Computed values

AM05 run on La2S2HF (Ama2) (remark: doubtful: it includes the strain energy of another functional's geometry) finished: energy of formation = -2.39 eV per atom
DFT-PBEsol run on LiHg2InSe2S2 (P-4), under biaxial strain of -1% in the (001) plane finished: volume = 25.3 Å³ per atom